{"compound": "BAs", "space_group": "F-43m", "system": "Cd on B's site at the As core of the 30° Shockley partial, Burgers vector 1/6⟨112⟩, line along ⟨110⟩, glide plane (111), core structure: glide set, with its core atoms paired along the line, one defect per 13.5 Å of line", "method": "r2SCAN meta-GGA", "nearest-neighbor distance of Cd at the dislocation core, charge state -1 [angstrom]": 2.43, "Löwdin charge on Cd at the dislocation core in charge state -1 [e]": 1.31, "distance r from the core center, most stable site, charge state -1 [angstrom]": 2.7, "excess Voronoi volume of its most stable site in the clean dislocation core, for charge state -1 [%]": 6.0}
{"compound": "AlN", "space_group": "P6₃mc, no. 186", "system": "Cd_Al at a c-type screw threading dislocation, screw dislocation, b = [0001], line parallel to b, lowest-energy core configuration found, 1 defect per 10.0 Å of dislocation length", "method": "r2SCAN meta-GGA", "nearest-neighbor distance of Cd at the dislocation core, charge state -1 [angstrom]": 2.36, "Löwdin charge on Cd at the dislocation core in charge state -1 [e]": 1.54, "distance r from the core center, most stable site, charge state -1 [angstrom]": 1.8, "excess Voronoi volume of its most stable site in the clean dislocation core, for charge state -1 [%]": 18.8}